Computed values

crystal & symmetry & functional & remark & energy of mixing ΔE$_{mix}$ (reference states: Hf$_{3}$N$_{4}$ and Ti$_{3}$N$_{4}$, both in space group Pnma) [meV atom⁻¹] \\
\hline
monoclinic ordered Hf$_{0.25}$Ti$_{2.75}$N$_{4}$ & No. 6 & r²SCAN & doubtful: the cell and its end members may not have kept one structure & 7.174 \\